tetragonal Ag2ZnSiTe4(110) slab (I-42m, #121) by r2SCAN (remark: on (110), next to Te and Zn) → Ea(H2(g) dissociative adsorption, r2SCAN) 0.89 eV, kinetic barrier to dissociation of surface-bound H2 with the r2SCAN meta-GGA 0.97 eV, r²SCAN transition state energy for dissociative chemisorption of H2 0.89 eV
NdTiGe (P4/nmm), (001) surface by r2SCAN (remark: on (001), next to Ge and Nd) → Ea(H2(g) dissociative adsorption, r2SCAN) 0.252 eV, r²SCAN transition state energy for dissociative chemisorption of H2 0.25 eV
monoclinic magnesium hafnium nitride (MgHf3N4) (C2/m, #12), (31-1) surface plane by r2SCAN (remark: on (31−1), next to Hf and N) → Ea(H2(g) dissociative adsorption, r2SCAN) 0.45 eV, kinetic barrier to dissociation of surface-bound H2 with the r2SCAN meta-GGA 0.58 eV, r²SCAN transition state energy for dissociative chemisorption of H2 0.45 eV, r²SCAN co-adsorption energy of adjacent H2 fragments 0.15 eV
monoclinic intermetallic Ta11Al4(10-1) slab (P2/m, #10) by r2SCAN (remark: on the Ta3Al side of (10−1), with the saddle 0.62 eV below the gas) → Ea(H2(g) dissociative adsorption, r2SCAN) 0 eV
tetragonal intermetallic GaSn2Bi(001) slab (I-42d, #122) by r2SCAN (remark: on the Sn side of (001), next to Sn) → Ea(H2(g) dissociative adsorption, r2SCAN) 0.89 eV, r²SCAN co-adsorption energy of adjacent H2 fragments -0.33 eV, r²SCAN transition state energy for dissociative chemisorption of H2 0.89 eV
cubic bismuth sulfide (Bi5S8) (F-43m, #216), (100) surface plane by r2SCAN (remark: on (100), nearest to S) → Ea(H2(g) dissociative adsorption, r2SCAN) 0.918 eV, r²SCAN transition state energy for dissociative chemisorption of H2 0.92 eV
tetragonal TmAgTe2(100) slab by r2SCAN (remark: on (100), next to Ag, Te and Tm) → Ea(H2(g) dissociative adsorption, r2SCAN) 1.107 eV, kinetic barrier to dissociation of surface-bound H2 with the r2SCAN meta-GGA 1.31 eV, r²SCAN transition state energy for dissociative chemisorption of H2 1.11 eV, r²SCAN co-adsorption energy of adjacent H2 fragments 1.09 eV
orthorhombic InAsSe(001) slab (Pnma, #62) by r2SCAN (remark: on (001), next to In and Se) → Ea(H2(g) dissociative adsorption, r2SCAN) 1.518 eV, r²SCAN co-adsorption energy of adjacent H2 fragments 1.39 eV, r²SCAN transition state energy for dissociative chemisorption of H2 1.52 eV
CaSn2As2 (R-3m), (0001) surface by r2SCAN (remark: on (0001), next to Sn) → Ea(H2(g) dissociative adsorption, r2SCAN) 1.628 eV, r²SCAN co-adsorption energy of adjacent H2 fragments 1.10 eV, r²SCAN transition state energy for dissociative chemisorption of H2 1.63 eV
cubic scandium zinc nitride (Sc3ZnN) (Pm-3m, #221), (100) surface plane by r2SCAN (remark: on the Sc2N side of (100), with the saddle 0.07 eV below the gas) → Ea(H2(g) dissociative adsorption, r2SCAN) 0 eV
chalcopyrite BeSnP2(102) slab by r2SCAN (remark: on (102), nearest to P and Sn) → Ea(H2(g) dissociative adsorption, r2SCAN) 0.186 eV, r²SCAN transition state energy for dissociative chemisorption of H2 0.19 eV
monoclinic Ag4HgGe2S7(010) slab (Cc, #9) by r2SCAN (remark: on (010), next to Ge and S) → Ea(H2(g) dissociative adsorption, r2SCAN) 0.407 eV, r²SCAN co-adsorption energy of adjacent H2 fragments -0.70 eV, r²SCAN transition state energy for dissociative chemisorption of H2 0.41 eV
hexagonal zirconium tin silicide (Zr5Sn3Si) (P63/mcm, #193), (10-10) surface plane by the study of a molecule's splitting in DFT (r2SCAN, on a path from the gas that only a learned potential relaxed) (remark: on (10−10)) → Ea(H2(g) dissociative adsorption, r2SCAN) 0 eV
layered α-LiAlO2(10-14) slab by r2SCAN (remark: on (10−14), next to Al and O) → Ea(H2(g) dissociative adsorption, r2SCAN) 0.99 eV, r²SCAN co-adsorption energy of adjacent H2 fragments 0.89 eV, r²SCAN transition state energy for dissociative chemisorption of H2 0.99 eV
monoclinic titanium tantalum carbide (Ti5TaC3) (C2/m, #12), (100) surface plane by r2SCAN (remark: on the Ti4Ta2C3 side of (100), with the saddle 0.28 eV below the gas) → Ea(H2(g) dissociative adsorption, r2SCAN) 0 eV
stannite-type Cu2CdGeTe4(001) slab by r2SCAN (remark: on (001), next to Cu and Te) → Ea(H2(g) dissociative adsorption, r2SCAN) 1.789 eV, r²SCAN transition state energy for dissociative chemisorption of H2 1.79 eV, r²SCAN co-adsorption energy of adjacent H2 fragments 1.68 eV
Sc3TiO6 (Ia-3), (111) surface by r2SCAN (remark: on (111), with the saddle 0.02 eV below the gas) → Ea(H2(g) dissociative adsorption, r2SCAN) 0 eV
monoclinic CdAu2GeTeSe3(010) slab (Cm, #8) by r2SCAN (remark: on (010), next to Au) → Ea(H2(g) dissociative adsorption, r2SCAN) 0.68 eV, r²SCAN transition state energy for dissociative chemisorption of H2 0.68 eV, r²SCAN co-adsorption energy of adjacent H2 fragments 0.40 eV
tetragonal intermetallic Sr5Cd3(001) slab (I4/mcm, #140) by r2SCAN (remark: on the Sr side of (001), next to Sr) → Ea(H2(g) dissociative adsorption, r2SCAN) 0.131 eV
orthorhombic scandium tantalum carbide (ScTa2C3) (Immm, #71), (103) surface plane by r2SCAN (remark: on (103), next to C and Ta) → Ea(H2(g) dissociative adsorption, r2SCAN) 0.41 eV, kinetic barrier to dissociation of surface-bound H2 with the r2SCAN meta-GGA 0.54 eV, r²SCAN transition state energy for dissociative chemisorption of H2 0.41 eV, r²SCAN co-adsorption energy of adjacent H2 fragments 0.02 eV
cubic titanium zinc oxide (Ti3ZnO) (Pm-3m, #221), (100) surface plane by r2SCAN (remark: on the Ti2O side of (100), with the saddle 0.13 eV below the gas) → Ea(H2(g) dissociative adsorption, r2SCAN) 0 eV
tetragonal scandium oxide (Sc4O5) (I4/m, #87), (130) surface plane by r2SCAN (remark: on (130), nearest to Sc) → Ea(H2(g) dissociative adsorption, r2SCAN) 0.028 eV
hexagonal intermetallic Hf6CoGa2(11-20) slab (P-62m, #189) by r2SCAN (remark: on the first side of (11−20), with the saddle 0.37 eV below the gas) → Ea(H2(g) dissociative adsorption, r2SCAN) 0 eV
hexagonal scandium tin antimonide (Sc10Sn3Sb3) (P-62m, #189), (0001) surface plane by r2SCAN (remark: on the Sc side of (0001), with the saddle 0.19 eV below the gas) → Ea(H2(g) dissociative adsorption, r2SCAN) 0 eV
orthorhombic yttrium germanide (YGe3) (Cmcm, #63), (010) surface plane by r2SCAN (remark: on the Y side of (010), next to Y) → Ea(H2(g) dissociative adsorption, r2SCAN) 0.27 eV, kinetic barrier to dissociation of surface-bound H2 with the r2SCAN meta-GGA 0.43 eV, r²SCAN transition state energy for dissociative chemisorption of H2 0.27 eV, r²SCAN co-adsorption energy of adjacent H2 fragments -1.05 eV
rhombohedral MgZnSeS(11-20) slab (R3m, #160) by r2SCAN (remark: on (11−20), next to Mg and S) → Ea(H2(g) dissociative adsorption, r2SCAN) 1.17 eV, kinetic barrier to dissociation of surface-bound H2 with the r2SCAN meta-GGA 1.31 eV, r²SCAN transition state energy for dissociative chemisorption of H2 1.17 eV, r²SCAN co-adsorption energy of adjacent H2 fragments 1.15 eV
tetragonal intermetallic Mg2ZrSn(111) slab (P4/mmm, #123) by r2SCAN (remark: on (111), with the saddle 0.51 eV below the gas) → Ea(H2(g) dissociative adsorption, r2SCAN) 0 eV
monoclinic copper gallium telluride (Cu2GaTe3) (Cc, #9), (010) surface plane by r2SCAN (remark: on (010), next to Ga and Te) → Ea(H2(g) dissociative adsorption, r2SCAN) 1.127 eV, r²SCAN co-adsorption energy of adjacent H2 fragments 0.42 eV, r²SCAN transition state energy for dissociative chemisorption of H2 1.13 eV
rhombohedral zirconium gallium carbide (ZrGa8C7) (R-3m, #166), (10-14) surface plane by r2SCAN (remark: on (10−14), next to C and Zr) → Ea(H2(g) dissociative adsorption, r2SCAN) 0.529 eV, kinetic barrier to dissociation of surface-bound H2 with the r2SCAN meta-GGA 0.63 eV, r²SCAN transition state energy for dissociative chemisorption of H2 0.53 eV, r²SCAN co-adsorption energy of adjacent H2 fragments 0.03 eV
stannite-type Cu2HgGeTe4(001) slab by r2SCAN (remark: on (001), next to Cu and Te) → Ea(H2(g) dissociative adsorption, r2SCAN) 1.782 eV, r²SCAN co-adsorption energy of adjacent H2 fragments 1.65 eV, r²SCAN transition state energy for dissociative chemisorption of H2 1.78 eV
cubic intermetallic PrYMg4(111) slab (F-43m, #216) by the study of a molecule's splitting in DFT (r2SCAN, on a path from the gas that only a learned potential relaxed) (remark: on the Pr side of (111)) → Ea(H2(g) dissociative adsorption, r2SCAN) 0 eV
cubic ordered In0.75Ga0.25Sb(100) slab (P-43m, #215) by r2SCAN (remark: on (100), next to In and Sb) → Ea(H2(g) dissociative adsorption, r2SCAN) 0.913 eV, r²SCAN co-adsorption energy of adjacent H2 fragments 0.33 eV, r²SCAN transition state energy for dissociative chemisorption of H2 0.91 eV